{"compound": "orthorhombic Co₂Si(001)/rhombohedral MgCN₂(112̄0) interface", "method": "r2SCAN+rVV10", "remark": "this method failed a lab check: work of separation", "work per unit area to separate the interface into two free surfaces [J/m2]": 0.96}